Relaxed structures from a DFT study of the etch step (*Ge)(*Si)(*SiH)GeH + H2O(g) → (*Si)(*SiH)GeH(OH) + *GeH (H2O breaking the Ge-Ge back bond) on Si0.5Ge0.5(100)-(2×1), with one H on each dimer atom

They can include metastable forms, forms that only their symmetry keeps from distorting, and reference structures, such as a clean host or a free molecule. Many lattices were held, and may come from another functional. Learned potentials proposed many of the starting structures, and made any amorphous part.

A slab (28 Ge, 26 H, 1 O and 28 Si atoms), relaxed in r2SCAN+rVV10 with the first 32 atoms held:
83
Lattice="11.0667 0 0 0 11.0667 0 0 0 25" pbc="T T F"
H 3.598 0.842 6.015
H 9.121 0.841 6.005
H 4.704 1.916 6.021
H 10.257 1.954 6.036
H 0.807 3.582 6.037
H 6.372 3.599 6.016
H 1.93 4.685 6.029
H 7.483 4.721 6.046
H 9.133 6.326 6.044
H 3.584 6.371 6
H 4.724 7.489 6.036
H 10.237 7.505 6.044
H 0.831 9.102 6.049
H 6.342 9.119 6.042
H 1.928 10.234 6.016
H 7.467 10.225 6.018
Ge 2.767 0 6.959
Ge 8.3 0 6.959
Si 0 2.767 6.959
Ge 5.533 2.767 6.959
Ge 2.767 5.533 6.959
Si 8.3 5.533 6.959
Si 0 8.3 6.959
Si 5.533 8.3 6.959
Si 1.383 1.383 8.343
Ge 6.917 1.383 8.343
Si 4.15 4.15 8.343
Ge 9.683 4.15 8.343
Si 1.383 6.917 8.343
Si 6.917 6.917 8.343
Ge 4.15 9.683 8.343
Ge 9.683 9.683 8.343
Si 2.722 2.809 9.675
Si 0.053 5.513 9.705
Ge 5.528 5.538 9.728
Ge 2.75 8.282 9.746
Si 8.257 8.3 9.69
Si 5.55 11.046 9.717
Ge 11.065 0.046 9.766
Ge 8.332 2.743 9.792
Ge 4.115 1.384 10.987
Ge 9.669 6.901 10.994
Si 1.366 4.128 11.139
Si 6.934 4.168 11.066
Si 1.393 9.701 11.069
Si 9.716 1.401 11.238
Ge 4.153 6.921 11.232
Ge 6.906 9.666 11.175
Ge 5.536 2.775 12.367
Si 8.277 5.546 12.366
Ge 11.061 8.315 12.385
Si 2.767 11.054 12.364
Si 0.035 2.768 12.586
Ge 2.717 5.496 12.631
Si 5.532 8.308 12.65
Ge 8.345 11.055 12.645
Si 1.45 1.283 13.824
Si 6.99 6.846 13.849
Si 4.076 9.773 13.847
Ge 6.829 1.434 13.939
Ge 4.223 4.079 13.948
Ge 9.634 4.245 13.865
Si 9.783 9.608 13.927
Ge 1.29 6.982 13.969
Si 4.997 0.446 15.119
Ge 3.261 2.17 15.139
Si 6.071 5.075 15.104
Ge 8.794 7.785 15.141
Ge 2.268 8.879 15.145
Si 0.511 10.593 15.083
Ge 7.78 3.319 15.169
Si 10.522 6.053 15.165
H 5.342 0.039 16.513
H 5.726 5.492 16.503
H 0.167 11.016 16.473
H 2.829 2.51 16.593
H 8.179 2.984 16.626
O 2.677 5.61 16.642
H 10.833 5.642 16.563
H 8.352 8.159 16.574
H 2.675 8.57 16.595
H 2.552 4.666 16.8
H 3.623 5.744 16.784

A slab (28 Ge, 26 H, 1 O and 28 Si atoms), relaxed in r2SCAN+rVV10 with the first 32 atoms held:
83
Lattice="11.0667 0 0 0 11.0667 0 0 0 25" pbc="T T F"
H 3.598 0.842 6.015
H 9.121 0.841 6.005
H 4.704 1.916 6.021
H 10.257 1.954 6.036
H 0.807 3.582 6.037
H 6.372 3.599 6.016
H 1.93 4.685 6.029
H 7.483 4.721 6.046
H 9.133 6.326 6.044
H 3.584 6.371 6
H 4.724 7.489 6.036
H 10.237 7.505 6.044
H 0.831 9.102 6.049
H 6.342 9.119 6.042
H 1.928 10.234 6.016
H 7.467 10.225 6.018
Ge 2.767 0 6.959
Ge 8.3 0 6.959
Si 0 2.767 6.959
Ge 5.533 2.767 6.959
Ge 2.767 5.533 6.959
Si 8.3 5.533 6.959
Si 0 8.3 6.959
Si 5.533 8.3 6.959
Si 1.383 1.383 8.343
Ge 6.917 1.383 8.343
Si 4.15 4.15 8.343
Ge 9.683 4.15 8.343
Si 1.383 6.917 8.343
Si 6.917 6.917 8.343
Ge 4.15 9.683 8.343
Ge 9.683 9.683 8.343
Si 2.725 2.806 9.675
Si 0.057 5.51 9.706
Ge 5.533 5.534 9.728
Ge 2.753 8.279 9.746
Si 8.257 8.3 9.689
Si 5.549 11.047 9.72
Ge 11.065 0.046 9.764
Ge 8.331 2.743 9.793
Ge 4.119 1.387 10.995
Ge 9.666 6.897 10.99
Si 1.371 4.125 11.139
Si 6.931 4.163 11.072
Si 1.397 9.703 11.064
Si 9.717 1.401 11.237
Ge 4.158 6.916 11.231
Ge 6.907 9.665 11.175
Ge 5.524 2.786 12.386
Si 8.278 5.542 12.364
Ge 11.052 8.324 12.37
Si 2.769 11.054 12.365
Si 0.043 2.76 12.585
Ge 2.733 5.482 12.634
Si 5.539 8.301 12.649
Ge 8.339 11.063 12.645
Si 1.462 1.284 13.83
Si 4.089 9.776 13.842
Ge 6.826 1.439 13.944
Ge 9.632 4.23 13.859
Si 6.986 6.832 13.852
Ge 1.287 6.98 13.933
Si 9.78 9.612 13.921
Ge 4.219 4.081 13.991
Si 4.994 0.45 15.126
Si 6.066 5.084 15.139
Si 10.517 6.056 15.132
Ge 8.791 7.788 15.129
Ge 2.263 8.881 15.114
Si 0.506 10.595 15.078
Ge 3.255 2.172 15.171
Ge 7.774 3.325 15.175
H 5.347 0.023 16.511
H 5.753 5.508 16.532
H 10.85 5.658 16.537
H 0.171 11 16.475
H 2.813 2.489 16.616
H 8.197 2.978 16.622
O 2.836 5.467 16.637
H 8.369 8.153 16.57
H 2.663 8.541 16.571
H 1.929 5.202 16.828
H 2.83 6.425 16.756

A slab (28 Ge, 26 H, 1 O and 28 Si atoms), relaxed in r2SCAN+rVV10 with the first 32 atoms held:
83
Lattice="11.0667 0 0 0 11.0667 0 0 0 25" pbc="T T F"
H 3.598 0.842 6.015
H 9.121 0.841 6.005
H 4.704 1.916 6.021
H 10.257 1.954 6.036
H 0.807 3.582 6.037
H 6.372 3.599 6.016
H 1.93 4.685 6.029
H 7.483 4.721 6.046
H 9.133 6.326 6.044
H 3.584 6.371 6
H 4.724 7.489 6.036
H 10.237 7.505 6.044
H 0.831 9.102 6.049
H 6.342 9.119 6.042
H 1.928 10.234 6.016
H 7.467 10.225 6.018
Ge 2.767 0 6.959
Ge 8.3 0 6.959
Si 0 2.767 6.959
Ge 5.533 2.767 6.959
Ge 2.767 5.533 6.959
Si 8.3 5.533 6.959
Si 0 8.3 6.959
Si 5.533 8.3 6.959
Si 1.383 1.383 8.343
Ge 6.917 1.383 8.343
Si 4.15 4.15 8.343
Ge 9.683 4.15 8.343
Si 1.383 6.917 8.343
Si 6.917 6.917 8.343
Ge 4.15 9.683 8.343
Ge 9.683 9.683 8.343
Si 2.722 2.809 9.675
Si 0.054 5.512 9.705
Ge 5.53 5.536 9.729
Ge 2.752 8.28 9.746
Si 8.258 8.299 9.69
Si 5.55 11.046 9.718
Ge 11.065 0.045 9.766
Ge 8.331 2.743 9.792
Ge 4.116 1.384 10.988
Ge 9.669 6.901 10.994
Si 1.367 4.128 11.139
Si 6.934 4.167 11.068
Si 1.393 9.7 11.067
Si 9.716 1.401 11.237
Ge 4.154 6.919 11.232
Ge 6.906 9.664 11.174
Ge 5.534 2.776 12.371
Si 8.278 5.546 12.366
Ge 11.063 8.313 12.384
Si 2.767 11.054 12.363
Si 0.036 2.767 12.586
Ge 2.718 5.496 12.632
Si 5.533 8.307 12.649
Ge 8.345 11.055 12.643
Si 1.452 1.283 13.824
Si 6.99 6.845 13.85
Si 4.075 9.772 13.845
Ge 6.828 1.432 13.939
Ge 9.635 4.245 13.865
Si 9.785 9.608 13.924
Ge 4.221 4.08 13.953
Ge 1.291 6.981 13.969
Si 4.997 0.443 15.119
Ge 3.262 2.168 15.142
Si 6.072 5.076 15.107
Ge 8.795 7.786 15.138
Ge 2.267 8.878 15.146
Si 0.511 10.592 15.082
Ge 7.78 3.317 15.169
Si 10.522 6.054 15.164
H 5.343 0.034 16.511
H 5.728 5.491 16.506
H 0.166 11.016 16.471
H 2.828 2.508 16.595
H 8.178 2.983 16.626
H 10.831 5.646 16.563
H 8.354 8.161 16.571
H 2.675 8.566 16.593
O 2.682 5.621 16.699
H 3.643 5.648 16.78
H 2.463 4.694 16.851

A slab (28 Ge, 26 H, 1 O and 28 Si atoms), relaxed in r2SCAN+rVV10 with the first 32 atoms held:
83
Lattice="11.0667 0 0 0 11.0667 0 0 0 25" pbc="T T F"
H 3.598 0.842 6.015
H 9.121 0.841 6.005
H 4.704 1.916 6.021
H 10.257 1.954 6.036
H 0.807 3.582 6.037
H 6.372 3.599 6.016
H 1.93 4.685 6.029
H 7.483 4.721 6.046
H 9.133 6.326 6.044
H 3.584 6.371 6
H 4.724 7.489 6.036
H 10.237 7.505 6.044
H 0.831 9.102 6.049
H 6.342 9.119 6.042
H 1.928 10.234 6.016
H 7.467 10.225 6.018
Ge 2.767 0 6.959
Ge 8.3 0 6.959
Si 0 2.767 6.959
Ge 5.533 2.767 6.959
Ge 2.767 5.533 6.959
Si 8.3 5.533 6.959
Si 0 8.3 6.959
Si 5.533 8.3 6.959
Si 1.383 1.383 8.343
Ge 6.917 1.383 8.343
Si 4.15 4.15 8.343
Ge 9.683 4.15 8.343
Si 1.383 6.917 8.343
Si 6.917 6.917 8.343
Ge 4.15 9.683 8.343
Ge 9.683 9.683 8.343
Si 2.737 2.774 9.661
Si 0.049 5.52 9.697
Ge 5.529 5.552 9.724
Ge 2.756 8.283 9.748
Si 8.244 8.305 9.705
Si 5.545 11.045 9.73
Ge 0.005 0.047 9.766
Ge 8.334 2.743 9.791
Ge 4.112 1.365 11.026
Ge 9.676 6.918 11.003
Si 1.359 4.083 11.068
Si 6.94 4.186 11.053
Si 1.42 9.721 11.072
Si 9.716 1.393 11.234
Ge 4.157 6.93 11.242
Ge 6.872 9.658 11.214
Ge 5.555 2.788 12.354
Si 8.272 5.568 12.366
Ge 0.014 8.355 12.378
Si 2.757 11.046 12.438
Ge 2.733 5.399 12.519
Si 0.032 2.784 12.56
Ge 8.354 11.047 12.647
Si 5.482 8.317 12.739
Si 1.444 1.349 13.835
Ge 9.632 4.252 13.847
Ge 1.262 6.835 13.788
Ge 6.877 1.479 13.915
Ge 4.245 4.093 13.933
Si 6.997 6.856 13.874
Si 9.815 9.62 13.946
Si 4.048 9.82 14.001
H 2.302 7.671 14.549
Si 5.064 0.541 15.112
Si 6.073 5.093 15.127
Si 10.54 6.042 15.136
Ge 8.826 7.789 15.148
Ge 3.277 2.223 15.151
Ge 7.794 3.346 15.17
Si 0.378 10.796 15.165
Ge 2.424 9.664 15.882
H 10.861 0.338 16.398
H 5.438 0.174 16.507
H 5.706 5.49 16.517
H 10.939 5.642 16.517
H 1.933 7.46 16.464
H 2.853 2.578 16.593
H 8.209 2.988 16.614
H 8.417 8.146 16.593
O 2.262 8.228 16.945
H 3.003 10.633 16.936

A slab (28 Ge, 26 H, 1 O and 28 Si atoms), relaxed in r2SCAN+rVV10 with the first 32 atoms held:
83
Lattice="11.0667 0 0 0 11.0667 0 0 0 25" pbc="T T F"
H 3.598 0.842 6.015
H 9.121 0.841 6.005
H 4.704 1.916 6.021
H 10.257 1.954 6.036
H 0.807 3.582 6.037
H 6.372 3.599 6.016
H 1.93 4.685 6.029
H 7.483 4.721 6.046
H 9.133 6.326 6.044
H 3.584 6.371 6
H 4.724 7.489 6.036
H 10.237 7.505 6.044
H 0.831 9.102 6.049
H 6.342 9.119 6.042
H 1.928 10.234 6.016
H 7.467 10.225 6.018
Ge 2.767 0 6.959
Ge 8.3 0 6.959
Si 0 2.767 6.959
Ge 5.533 2.767 6.959
Ge 2.767 5.533 6.959
Si 8.3 5.533 6.959
Si 0 8.3 6.959
Si 5.533 8.3 6.959
Si 1.383 1.383 8.343
Ge 6.917 1.383 8.343
Si 4.15 4.15 8.343
Ge 9.683 4.15 8.343
Si 1.383 6.917 8.343
Si 6.917 6.917 8.343
Ge 4.15 9.683 8.343
Ge 9.683 9.683 8.343
Si 2.737 2.775 9.66
Si 0.048 5.521 9.696
Ge 5.53 5.55 9.724
Ge 2.757 8.282 9.748
Si 8.244 8.305 9.704
Si 5.546 11.044 9.73
Ge 0.004 0.047 9.766
Ge 8.333 2.744 9.791
Ge 4.115 1.367 11.023
Ge 9.674 6.919 11.001
Si 1.358 4.085 11.066
Si 6.942 4.186 11.055
Si 1.417 9.719 11.071
Si 9.714 1.394 11.234
Ge 4.156 6.926 11.242
Ge 6.872 9.658 11.214
Ge 5.556 2.788 12.356
Si 8.275 5.569 12.367
Ge 0.017 8.346 12.377
Si 2.754 11.05 12.431
Ge 2.726 5.404 12.52
Si 0.027 2.792 12.555
Ge 8.352 11.046 12.647
Si 5.486 8.312 12.737
Si 1.443 1.362 13.824
Ge 1.28 6.85 13.803
Ge 6.877 1.478 13.918
Ge 4.246 4.1 13.928
Ge 9.642 4.268 13.853
Si 7.004 6.859 13.878
Si 9.812 9.614 13.939
Si 4.051 9.825 13.992
H 2.335 7.702 14.508
Si 5.057 0.545 15.113
Ge 3.274 2.232 15.148
Si 6.075 5.093 15.124
Si 0.369 10.812 15.144
Ge 7.8 3.35 15.166
Si 10.571 6.047 15.151
Ge 8.841 7.781 15.153
Ge 2.392 9.648 15.827
H 10.869 0.337 16.394
H 5.424 0.174 16.511
H 5.709 5.486 16.516
H 10.94 5.625 16.529
H 2.846 2.582 16.591
H 8.206 2.991 16.614
H 8.422 8.15 16.594
O 2.09 8.108 16.737
H 2.984 10.549 16.949
H 2.373 8.235 17.65

A slab (28 Ge, 26 H, 1 O and 28 Si atoms), relaxed in r2SCAN+rVV10 with the first 32 atoms held:
83
Lattice="11.0667 0 0 0 11.0667 0 0 0 25" pbc="T T F"
H 3.598 0.842 6.015
H 9.121 0.841 6.006
H 4.704 1.916 6.021
H 10.257 1.954 6.036
H 0.807 3.582 6.037
H 6.372 3.599 6.017
H 1.93 4.685 6.029
H 7.483 4.721 6.046
H 9.133 6.326 6.044
H 3.584 6.371 6
H 4.724 7.488 6.036
H 10.237 7.505 6.044
H 0.831 9.102 6.049
H 6.342 9.119 6.042
H 1.928 10.234 6.017
H 7.467 10.225 6.018
Ge 2.767 0 6.959
Ge 8.3 0 6.959
Si 0 2.767 6.959
Ge 5.533 2.767 6.959
Ge 2.767 5.533 6.959
Si 8.3 5.533 6.959
Si 0 8.3 6.959
Si 5.533 8.3 6.959
Si 1.383 1.383 8.343
Ge 6.917 1.383 8.343
Si 4.15 4.15 8.343
Ge 9.683 4.15 8.343
Si 1.383 6.917 8.343
Si 6.917 6.917 8.343
Ge 4.15 9.683 8.343
Ge 9.683 9.683 8.343
Si 2.736 2.776 9.659
Si 0.047 5.522 9.696
Ge 5.531 5.549 9.725
Ge 2.757 8.283 9.749
Si 8.242 8.306 9.704
Si 5.545 11.045 9.729
Ge 0.004 0.048 9.767
Ge 8.333 2.743 9.792
Ge 4.114 1.369 11.022
Ge 9.673 6.92 11
Si 1.356 4.084 11.064
Si 6.943 4.185 11.056
Si 1.417 9.719 11.07
Si 9.713 1.393 11.235
Ge 4.156 6.924 11.242
Ge 6.869 9.659 11.213
Ge 5.556 2.788 12.357
Si 8.275 5.569 12.367
Ge 0.015 8.347 12.375
Si 2.755 11.05 12.43
Ge 2.723 5.403 12.518
Si 0.026 2.792 12.555
Ge 8.348 11.047 12.647
Si 5.485 8.312 12.736
Si 1.446 1.363 13.823
Ge 1.28 6.852 13.798
Ge 6.877 1.481 13.921
Ge 4.244 4.1 13.928
Ge 9.641 4.269 13.853
Si 7.004 6.86 13.877
Si 9.811 9.615 13.937
Si 4.053 9.826 13.99
H 2.342 7.702 14.493
Si 5.059 0.544 15.115
Ge 3.277 2.231 15.147
Si 6.072 5.097 15.123
Si 0.369 10.813 15.139
Ge 7.799 3.355 15.167
Si 10.573 6.049 15.15
Ge 8.842 7.782 15.152
Ge 2.389 9.639 15.817
H 10.872 0.334 16.392
H 5.424 0.171 16.512
H 5.707 5.49 16.515
H 10.943 5.628 16.529
H 2.848 2.581 16.59
H 8.204 2.996 16.615
H 8.423 8.152 16.592
O 2.081 8.091 16.714
H 2.978 10.53 16.949
H 2.321 8.227 17.638
